First-principles data

When the reaction O-WF5* + Me2NNH2 → O-WF4(NHNMe2)* + HF (co-reactant's ligand exchange; following O-H* + WF6 → O-WF5* + HF; the grafted W is bonded to one O of the surface) on low-cristobalite SiO<sub>2</sub>(101) carrying 4.9 single (Q³) SiOH groups per 100 Å² (computational cell spanning 1.63 nm^2) is calculated with transition-state theory on RPBE//r2SCAN+rVV10 (remark: r2SCAN+rVV10 missed its lab check on barriers), the log10 of the rate constant of crossing the barrier in s⁻¹ (from the adsorbed state, 100 °C) is -12.7, the log10 of the rate constant of crossing the barrier in s⁻¹ (from the adsorbed state, 200 °C) is -7.8, the log10 of the rate constant of crossing the barrier in s⁻¹ (from the adsorbed state, 300 °C) is -4.6 and the log10 of the rate constant of crossing the barrier in s⁻¹ (from the adsorbed state, 400 °C) is -2.4.

When the reaction N-H* + AlH3(NEtMe2) → N-AlH2(NEtMe2)* + H2 (first ligand exchange) on β-Si3N4(0001) with 6.0 NH2 and 6.0 NH per nm² (1.50 nm² cell) is calculated with transition-state theory on HSE06-D3(BJ)//r2SCAN+rVV10 with a ωB97M-V cluster correction (remark: r2SCAN+rVV10 missed its lab check on barriers), the log10 of the rate constant of crossing the barrier in s⁻¹ (from the adsorbed state, 100 °C) is -1.1, the log10 of the rate constant of crossing the barrier in s⁻¹ (from the adsorbed state, 200 °C) is 1.9, the log10 of the rate constant of crossing the barrier in s⁻¹ (from the adsorbed state, 300 °C) is 3.8 and the log10 of the rate constant of crossing the barrier in s⁻¹ (from the adsorbed state, 400 °C) is 5.2.